Calculated properties

- beta-Si3N4 (space group P63/m), Y on Si's site, charge +1, spin 1, about Cs symmetry, nucleus: N with 2 Si at 1.78 Å, with the most spin: PBEsol on HSE06 geometries isotropic ¹⁴N hyperfine coupling a 26.7 MHz, axial ¹⁴N hyperfine coupling b (A∥ = a + 2b) -15.4 MHz, quadrupole coupling eQVzz/h of ¹⁴N -2.29 MHz, net spin on the atom (in its Voronoi cell) 1.231 electrons
- wurtzite gallium nitride, vacancy–O complex (Vac_Ga–O_N), charge -1, spin 1/2, about C1 symmetry, nucleus: N with 4 Ga at 1.94 to 1.96 Å, 2.97 Å from the atom with the most spin: r2SCAN on HSE06 geometries (remark: in a test radical the isotropic part was over 25% off the all-electron value) isotropic ¹⁴N hyperfine coupling a 4.61 MHz, axial ¹⁴N hyperfine coupling b (A∥ = a + 2b) 2.10 MHz